Computed values

β-phase Ga2O3 (C2/m) doped on Ga sites to P/(P + Ga) = 1.67 at.% (6.3×10²⁰ P atoms/cm³), dopants: neutral and periodic, site neighbors: 4 O, lattice: undoped r2SCAN, site symmetry: m, SOC: off / r2SCAN (remark: the same calculation in HSE06 missed its lab check) / calculated change in E_g on adding as many electrons to the undoped host in jellium -0.016 eV / shift of the absorption edge to higher energy in the dopant-free host with the same number of extra electrons in jellium 1.210 eV / optical effective mass for the same electron doping modelled by a uniform neutralising background instead of dopants 0.456 mₑ / bare plasma frequency ω_p of the dopant-free host with equally many electrons in jellium 1.96 eV
InGaZnO4:Ta (R3m, 11.1% substitution on the Zn site, [Ta] = 1.4×10²¹ cm⁻³), Ga and Zn on separate crystal planes, periodically arranged neutral dopants, cell fixed to the undoped r2SCAN one, site point group m, spin-orbit interaction omitted / LAK on r²SCAN geometries (remark: the same calculation in HSE06 missed its lab check; another form is close in energy, and other methods may prefer it) / calculated change in E_g on adding as many electrons to the undoped host in jellium 0.043 eV / shift of the absorption edge to higher energy in the dopant-free host with the same number of extra electrons in jellium 1.903 eV / optical effective mass for the same electron doping modelled by a uniform neutralising background instead of dopants 0.622 mₑ / bare plasma frequency ω_p of the dopant-free host with equally many electrons in jellium 2.46 eV
Be-doped AlSb (F-43m, 5.4×10²⁰ cm⁻³, 3.12% of Al sites substituted), periodic impurity array (q = 0), undoped r2SCAN+rVV10 latt. params., w/o SOC / TASK on r²SCAN geometries (remark: the same calculation in HSE06 missed its lab check) / calculated hole-induced band gap change in the pristine host (jellium model, equal carrier density) 0.019 eV / optical mass of the pristine host at the same hole density with compensating jellium 0.410 mₑ / unscreened Drude plasma frequency of the pure host with equivalent jellium-compensated hole doping 1.34 eV
BP (F-43m) with a substitutional carbon concentration of 1.3×10²¹ cm⁻³ (3.12% of the boron sublattice), neutral dopants in a periodic supercell, undoped r2SCAN lattice parameters, without SOC / r2SCAN (remark: the same calculation in HSE06 missed its lab check) / calculated change in E_g on adding as many electrons to the undoped host in jellium -0.010 eV / optical effective mass for the same electron doping modelled by a uniform neutralising background instead of dopants 0.413 mₑ / bare plasma frequency ω_p of the dopant-free host with equally many electrons in jellium 2.11 eV